Calculated properties

formula	symmetry	functional	remark	result
AgBiSn2S4	#10	DFT-r2SCAN	-	elastic modulus c44 32.7 GPa; elastic modulus c55 31.3 GPa; elastic modulus c66 27.5 GPa; elastic modulus c15 -14.9 GPa; elastic modulus c25 8.5 GPa; elastic modulus c35 -5.6 GPa
La2IrO6	P21/c	DFT-r2SCAN	-	elastic modulus c46 5.0 GPa
TiW4B6	#65	DFT-r2SCAN	-	elastic modulus c44 264 GPa; elastic modulus c55 266 GPa; elastic modulus c66 239 GPa
Ba8Ag2Zn	#12	DFT-r2SCAN	-	elastic modulus c11 19.4 GPa; elastic modulus c12 8.3 GPa; elastic modulus c13 7.1 GPa; elastic modulus c22 23.5 GPa; elastic modulus c23 8.2 GPa; elastic modulus c33 22.1 GPa
walstromite (BaCa2Si3O9)	-	DFT-r2SCAN	-	elastic modulus c44 33.7 GPa; elastic modulus c55 40.4 GPa; elastic modulus c66 48.7 GPa; elastic modulus c14 3.1 GPa; elastic modulus c15 2.6 GPa; elastic modulus c16 -4.9 GPa
Tm2NiAs2	#194	DFT-r2SCAN	-	elastic modulus c11 189 GPa; elastic modulus c12 89.2 GPa; elastic modulus c13 69.1 GPa; elastic modulus c33 145 GPa; elastic modulus c44 66.0 GPa
Mg5PdAu6	#71	DFT-r2SCAN	-	elastic modulus c44 63.8 GPa; elastic modulus c55 8.5 GPa; elastic modulus c66 59.8 GPa
BaLaCoO4	#8	r2SCAN+U	-	elastic modulus c11 215 GPa; elastic modulus c12 72.5 GPa; elastic modulus c13 105 GPa; elastic modulus c22 217 GPa; elastic modulus c23 103 GPa; elastic modulus c33 176 GPa
HfZr5C4	#12	DFT-r2SCAN	-	elastic modulus c11 338 GPa; elastic modulus c12 90.3 GPa; elastic modulus c13 82.5 GPa; elastic modulus c22 353 GPa; elastic modulus c23 80.7 GPa; elastic modulus c33 289 GPa
Cu2O(SeO4)	#12	DFT-r2SCAN	-	elastic modulus c44 20.3 GPa; elastic modulus c55 42.2 GPa; elastic modulus c66 21.1 GPa; elastic modulus c15 20.7 GPa; elastic modulus c25 23.7 GPa; elastic modulus c35 47.6 GPa
Nb5Mo	P4/mmm	DFT-r2SCAN	-	elastic modulus c11 292 GPa; elastic modulus c12 137 GPa; elastic modulus c13 141 GPa; elastic modulus c33 274 GPa; elastic modulus c44 23.3 GPa; elastic modulus c66 22.8 GPa
Ca3Cu2Ga4	#12	DFT-r2SCAN	-	elastic modulus c44 46.3 GPa; elastic modulus c55 27.0 GPa; elastic modulus c66 43.3 GPa; elastic modulus c15 -18.0 GPa; elastic modulus c25 -3.5 GPa; elastic modulus c35 -19.7 GPa
SrCaSi2	Amm2	DFT-r2SCAN	-	elastic modulus c11 112 GPa; elastic modulus c12 28.4 GPa; elastic modulus c13 24.7 GPa; elastic modulus c22 96.2 GPa; elastic modulus c23 31.8 GPa; elastic modulus c33 80.2 GPa
Mg3Ni2	#148	DFT-r2SCAN	-	elastic modulus c15 -5.0 GPa
NiV2O6	C2/m	r2SCAN+U	-	elastic modulus c46 -5.4 GPa
Co4InSe8	F-43m	DFT-r2SCAN	-	elastic modulus c11 90.2 GPa; elastic modulus c12 56.2 GPa; elastic modulus c44 9.6 GPa
MgPd2Pt4	#12	DFT-r2SCAN	-	elastic modulus c44 79.5 GPa; elastic modulus c55 58.2 GPa; elastic modulus c66 105 GPa; elastic modulus c15 -24.5 GPa; elastic modulus c25 7.1 GPa; elastic modulus c35 29.3 GPa
Mg8Pd2Zn	#12	DFT-r2SCAN	-	elastic modulus c46 4.6 GPa
BaSrSn	#189	DFT-r2SCAN	-	elastic modulus c11 46.5 GPa; elastic modulus c12 17.4 GPa; elastic modulus c13 14.8 GPa; elastic modulus c33 46.8 GPa; elastic modulus c44 21.6 GPa
LaY15O24	#5	DFT-r2SCAN	-	elastic modulus c46 -0.6 GPa
Zr2CuSi	#11	DFT-r2SCAN	-	elastic modulus c46 -11.7 GPa
PBr7	Pnma	r2SCAN+rVV10	-	elastic modulus c11 21.1 GPa; elastic modulus c12 10.7 GPa; elastic modulus c13 15.6 GPa; elastic modulus c22 13.0 GPa; elastic modulus c23 7.0 GPa; elastic modulus c33 19.5 GPa
C9H9NO2	#2	r2SCAN+rVV10	-	elastic modulus c45 -4.6 GPa; elastic modulus c46 1.3 GPa; elastic modulus c56 0.5 GPa
Ba2NiZrS5	#36	r2SCAN+rVV10	-	elastic modulus c11 121 GPa; elastic modulus c12 29.8 GPa; elastic modulus c13 36.4 GPa; elastic modulus c22 64.7 GPa; elastic modulus c23 37.2 GPa; elastic modulus c33 66.9 GPa
NiPdF5	P-1	r2SCAN+U	-	elastic modulus c24 10.1 GPa; elastic modulus c25 0.1 GPa; elastic modulus c26 14.7 GPa; elastic modulus c34 3.1 GPa; elastic modulus c35 -5.3 GPa; elastic modulus c36 14.8 GPa
C12H8N4O	#43	r2SCAN+rVV10	-	elastic modulus c11 14.7 GPa; elastic modulus c12 10.0 GPa; elastic modulus c13 10.1 GPa; elastic modulus c22 21.8 GPa; elastic modulus c23 9.0 GPa; elastic modulus c33 17.6 GPa
Ti6CN	#12	DFT-r2SCAN	elastically unstable	elastic modulus c11 311 GPa; elastic modulus c12 79.6 GPa; elastic modulus c13 121 GPa; elastic modulus c22 272 GPa; elastic modulus c23 63.9 GPa; elastic modulus c33 305 GPa
Ca4P2O	I4/mmm	DFT-r2SCAN	-	elastic modulus c11 150 GPa; elastic modulus c12 21.5 GPa; elastic modulus c13 32.0 GPa; elastic modulus c33 131 GPa; elastic modulus c44 44.0 GPa; elastic modulus c66 42.7 GPa
Ta2O3(SO3)2	P21/c	DFT-r2SCAN	-	elastic modulus c46 1.2 GPa
Ba5Ge3F	#140	DFT-r2SCAN	-	elastic modulus c11 54.7 GPa; elastic modulus c12 18.2 GPa; elastic modulus c13 19.8 GPa; elastic modulus c33 45.2 GPa; elastic modulus c44 21.4 GPa; elastic modulus c66 13.3 GPa
ZrSeS	#156	r2SCAN+rVV10	-	elastic modulus c11 129 GPa; elastic modulus c12 26.8 GPa; elastic modulus c13 8.9 GPa; elastic modulus c33 37.0 GPa; elastic modulus c44 10.4 GPa; elastic modulus c14 -3.1 GPa
CdGeAsP	#24	DFT-r2SCAN	-	elastic modulus c44 47.4 GPa; elastic modulus c55 46.4 GPa; elastic modulus c66 44.7 GPa